DFT results

reaction Rh(acac)(cod)* → Rh(cyclo[CH2CH2CHCHCH2CHCHCH])(acac)* + H* on Rh(211) precovered with 7.3 CO per nm², 1.78 nm² cell, acac: acetylacetonate, cod: 1,5-cyclooctadiene
functional: harmonic transition-state theory on optB88-vdW//rev-vdW-DF2
remark: the same calculation in rev-vdW-DF2 missed its lab check on clean surfaces' barriers; may be too fast, as any rise to the separated fragments isn't counted
log10 of the forward rate constant in s⁻¹ (200 °C): -3.6
log10 of the forward rate constant in s⁻¹ (300 °C): -0.9
log10 of the forward rate constant in s⁻¹ (400 °C): 1.1